First-principles data

Task: estimate the rev-vdW-DF2 result for CH$_3$CH(CH$_3$)OH* → CH$_3$C(CH$_3$)OH* + H* on Mo(110) precovered with 2.7 CH$_2$CHCH$_2$/nm² (surface cell area 1.12 nm²) (remark: this method missed its lab check on clean surfaces' barriers).
Answer: transition-state energy relative to the adsorbed reactant 1.16 eV, E$_a$,app (from the gas-phase reactant) 0.45 eV and change in apparent activation energy relative to the clean surface, both measured from the gas phase 0.60 eV

Task: estimate the HSE06 result for the Hf$_{Al}$–N$_{O}$ complex in alpha-Al$_2$O$_3$ [R$\bar{3}$c] (+1 charge state, S = 1/2, symmetry close to C1).
Answer: net spin magnetization summed over all Al sites 0.01 electrons, net spin magnetization summed over all Hf sites 0.01 electrons, net spin magnetization summed over all N sites 0.82 electrons and net spin magnetization summed over all O sites 0.16 electrons

Q: What does HSE06 give for the Sr$_{Hf}$–W$_{Hf}$ complex in monoclinic HfO$_2$ [P2$_1$/c] (charge +1, spin 1/2, about C1 symmetry, nucleus: Sr with 7 O at 2.33 to 2.47 Å, part of the defect, 2.37 Å from the atom with the most spin) (remark: this charge is never the stable one; the isotropic part lacks core polarization)?
A: The ⁸⁷Sr principal hyperfine coupling constant of smallest magnitude is -11.0 MHz, the principal HFCC A(⁸⁷Sr), intermediate in magnitude is -11.1 MHz and the ⁸⁷Sr A-tensor principal value A$_3$ (ordered by increasing magnitude) is -26.6 MHz.

Task: estimate the HSE06 + one-dimensional multiphonon theory result for Sc on Si's site next to vanadium (V, which isn't a vacancy) on Si's site in 4H-SiC [P63mc] (on the quasi-cubic site of Si and the quasi-cubic site of Si, net spin 1 μB at charge +1 and 0 μB at charge 0, in a metastable form at charge 0) (remark: the carrier changes its orbital on the way; such values missed their lab check badly, and real capture can be far faster).
Answer: hole capture cross section by direct multiphonon emission at 300 K for the defect in charge state 0 1.9e-15 cm², hole capture cross section by direct multiphonon emission at 150 K for the defect in charge state 0 2.1e-15 cm², hole capture cross section by direct multiphonon emission at 450 K for the defect in charge state 0 1.9e-15 cm², direct multiphonon hole capture coefficient at 300 K for the defect in charge state 0 1.7e-08 cm³/s and thermal activation energy of σ$_p$ near 300 K, hole capture by the defect in charge state 0 0.00 eV

Task: estimate the r²SCAN-D4/SMD//B3LYP-D4 result for the aqueous-phase oxidation, with HO$_2$⁻ as the oxidant, of the germanium–silicon bond in the Ge(OSiH$_3$)$_3$-SiH$_3$ cluster used to model SiGe under its native oxide (multistep oxidation in 1 M etchant with 3 extra explicit solvent waters) (remark: this method missed its lab check; another path, with a much lower barrier, may be taken instead; ωB97M-V's barriers for Ge and SiGe are far above those from measured etch rates).
Answer: effective activation Gibbs energy at 25 °C (maximum rise above the lowest preceding minimum, reactants and off-path minima included) 27.3 kJ mol⁻¹

Task: estimate the r²SCAN with HSE06 band edges result for Rh on Zr's site in monoclinic ZrO2 [P21/c] (in the growth that favours it most, with chemical potentials relative to the elements of -0.32 eV for Rh and -8.68 eV for Zr) (remark: an unsure finite-size correction; not checked against measurements).
Answer: formation energy (charge -4, Fermi level at VBM) 16.98 eV and formation energy (charge -5, Fermi level at VBM) 21.86 eV

Q: What does optB88-vdW//rev-vdW-DF2 give for the elementary step Al(CH$_3$CH(CH$_2$)CH$_3$)3Cl* + RuCl(CO)$_3$* → Al(CH$_3$CH(CH$_2$)CH$_3$)2Cl* + Ru(CH$_3$CH(CH$_2$)CH$_3$)Cl(CO)$_3$* on the mixed Al/Ru termination of RuAl(110) (remark: the same calculation in rev-vdW-DF2 missed its lab check; a much lower path may exist)?
A: The E$_{act}$ vs. separately adsorbed reactants is 1.78 eV.

Task: estimate the rev-vdW-DF2 result for TiCpCl3 adsorbed on Si/Ti-terminated C54-TiSi2(131) (axes a < b < c) (remark: some starts fell apart, so it may be short-lived).
Answer: ZPE change on adsorption 0.01 eV, q$_{ads}$ (Bader) -0.77 e, Δφ on adsorption at 1.11 nm² per adsorbate -0.11 eV and upper end of the adsorbate's harmonic vibrational spectrum 3164 1/cm